Within r2SCAN, Ni4GeSi3 [Pm] is found to have a net magnetization of 0.00 μ_B/atom.

Na3Ba2SrTi3Ta3O18 [P3m1] was studied in r2SCAN+rVV10, where its net magnetization equals 0.00 μ_B/atom.

AgCd₂GaTe₄ [I4̄2m, #121] was studied in r2SCAN+rVV10, where its net magnetization equals 0.00 μ_B/atom.

Within r2SCAN, β-Li3N [P63/mmc] is found to have a net magnetization of 0.00 μ_B/atom.

Within r2SCAN, AsFe₁₇Ga₆Sc₆ [Fm3̄m, #225] is found to have a net magnetization of 1.45 μ_B/atom.

NaS₂Th [R3̄m, #166] was studied in r2SCAN+rVV10, where its net magnetization equals 0.00 μ_B/atom.

Within r2SCAN, O₂TiW [Pmn2₁, #31] (remark: the magnetic order is undecided) is found to have a net magnetization of 0.04 μ_B/atom.

Within r2SCAN+rVV10, AuTaO3 [P2/m] is found to have a net magnetization of 0.00 μ_B/atom.

double perovskite Ca₂FeO₆Os was studied in r2SCAN+U, where its net magnetization equals 0.20 μ_B/atom.

Te₄TiZr₄ [I4/m, #87] was studied in vdW-DF-cx, where its net magnetization equals 0.00 μ_B/atom.

ZnSiBi2 [I-42d] was studied in r2SCAN+rVV10, where its net magnetization equals 0.00 μ_B/atom.

wolframite-type MnMoO₄ [P2/c, #13] was studied in r2SCAN, where its net magnetization equals 0.00 μ_B/atom.

Within r2SCAN, Sc₂Zr [Cmcm, #63] (remark: the magnetic order is undecided) is found to have a net magnetization of 0.21 μ_B/atom.

Within HSE06, AgScSe₂ [P3̄m1, #164] is found to have a net magnetization of 0.00 μ_B/atom.

Within r2SCAN, ClLi [P6₃mc, #186] is found to have a net magnetization of 0.00 μ_B/atom.

stibioclaudetite (AsO₃Sb) was studied in r2SCAN+D4, where its net magnetization equals 0.00 μ_B/atom.

GdMnCoCu3 [Amm2] was studied in r2SCAN, where its net magnetization equals 0.47 μ_B/atom.

Within r2SCAN, SiTe₂ [I4̄2d, #122] is found to have a net magnetization of 0.00 μ_B/atom.

Ag₂AlBiO₁₂Te₂Zn₂ [I4₁/acd, #142] was studied in r2SCAN, where its net magnetization equals 0.00 μ_B/atom.

Within r2SCAN, B₁₂Ta₅Tm [P2/m, #10] (remark: 4f moments left out) is found to have a net magnetization of 0.00 μ_B/atom.

Ga₂H₂MoTi₅ [P4/mmm, #123] was studied in r2SCAN, where its net magnetization equals 0.09 μ_B/atom.

HgO₅Si₂ [P4/ncc, #130] was studied in r2SCAN, where its net magnetization equals 0.00 μ_B/atom.

Within r2SCAN+rVV10, Bi₅Te₇Y₆ [Pccm, #49] is found to have a net magnetization of 0.00 μ_B/atom.

Ba₃Ir [Cmcm, #63] was studied in rev-vdW-DF2, where its net magnetization equals 0.00 μ_B/atom.

BC₂Li₃ [P3̄m1, #164] was studied in vdW-DF-cx, where its net magnetization equals 0.00 μ_B/atom.

Within r2SCAN, BSZr₂ MAX phase is found to have a net magnetization of 0.00 μ_B/atom.

Within r2SCAN, Sc3AgN [Pm-3m] is found to have a net magnetization of 0.23 μ_B/atom.

AsGaOSr [P6₃mc, #186] was studied in r2SCANh, where its net magnetization equals 0.00 μ_B/atom.

Within r2SCAN+U, AgCu₂LiO₄ [C2/m, #12] is found to have a net magnetization of 0.00 μ_B/atom.

BiHfO₆TiTl [R3m, #160] was studied in r2SCAN, where its net magnetization equals 0.00 μ_B/atom.

BiF₁₆Na₂Nb₃O₄Ti [P1, #1] was studied in r2SCANh, where its net magnetization equals 0.00 μ_B/atom.

RuSi₄TiV₁₀ [I4̄2m, #121] was studied in r2SCAN (remark: the magnetic order is undecided), where its net magnetization equals 0.06 μ_B/atom.